First-principles data

formula & symmetry & system & functional & remark & result & experiment \\
\hline
W2C & P-31m & +1.6% uniaxial strain along [0001], other dimensions held & HSE12s & - & calculated E_gap 0.0 eV & unstrained W2C (orthorhombic, Pbcn): band gap 0 eV (metallic, no gap) \\
Ti-Mo-Al compound Ti3MoAl2 & P-3m1, #164 & - & HSE06 & - & calculated E_gap 0.0 eV & - \\
GaAl3P3Bi & R3m, #160 & - & r2SCAN & - & incompressibility 74 GPa & - \\
HCdOF & Pmn21 & - & HSE06 & - & calculated E_gap 3.7 eV & - \\
ordered SrCd0.5Zn0.5OSe & P3m1, #156 & - & SCAN+rVV10 & - & conduction-band effective mass 0.21 m_0 & - \\
tantalum nickel germanide (TaNiGe) & P-62m, #189 & - & HSE06 & doubtful: it includes the strain energy of another functional's geometry & total-energy difference E − E_Pnma 88.66 meV atom⁻¹ & - \\
Sc-Au-Cd compound Sc2Au4Cd3 & P-3m1, #164 & - & WC & - & DOS within ~0.2 eV of EF 0.523 states/eV per atom & - \\
Ti-Nb-Co-Cu compound TiNb3Co7Cu & R3m, #160 & ε_[11-20] = -3%, uniaxial & MACE-MPA-0 (machine-learned potential) & - & atomic volume 13 Å³/atom & - \\
niobium cobalt nickel silicide (Nb3CoNi2Si3) & P3m1, #156 & - & SG4 & - & atomic volume 15 Å³/atom & - \\
V2MoPb & Ama2 & - & r2SCAN & doubtful: two programs disagree under PBEsol & refractive index at a wavelength of 589 nm 3.823; extinction coefficient at 589 nm 4.046; extinction coefficient at 193 nm 2.273 & - \\
LaPdInGa2 & Imm2 & +1.5% biaxial strain in the (100) plane & vdW-DF-C09 & - & calculated E_gap 0.0 eV & - \\
CuPt-ordered GaP0.5As0.5 & - & pressurized to 1 GPa & CHGNet 0.3.0 (machine-learned potential) & - & lowest zone-center optical phonon frequency (negative if imaginary) 52.55 cm-1 & - \\